cubic boron monoarsenide, Zn(i) by DD-RSH-CAM (remark: this charge state isn't settled) => nearest-neighbour Zn–B distance, charge state +2 2.14 angstrom, nearest-neighbour Zn–B distance, charge state +1 2.14 angstrom, nearest-neighbour Zn–B distance, charge state 0 2.13 angstrom
h-boron nitride (space group P6_3/mmc), Zn(i) by r2SCAN+rVV10 => nearest-neighbour Zn–B distance, charge state -1 2.07 angstrom